Ni2ZrSnO6 (space group R3, rhombohedral), Zr_i^0 center, 40-atom supercell | PBEsol (remark: not the ground state) | total spin moment m_s of the cell 14 Bohr magnetons | maximum local spin moment 1.462 Bohr magnetons
PbZrO3 (space group Imma), Au substituting for Pb, 1 in 8 | r²SCAN (remark: doubtful: the moment doesn't fit the electron count, so bands are partly filled on this k-mesh) | total spin moment m_s of the cell 0.850 Bohr magnetons | maximum local spin moment 0.221 Bohr magnetons
SrCa2Al (space group P4/mmm, tetragonal), V_Sr^0 center, 32-atom supercell | PBEsol | near-Fermi-level density of states (DOS, window half-width ≈ 0.4 eV) 0.978 states/eV per atom
MnNi3 (space group I4/mmm, tetragonal), (100)-oriented surface, film 3.5 angstroms in thickness | r²SCAN | workfunction 4.41 eV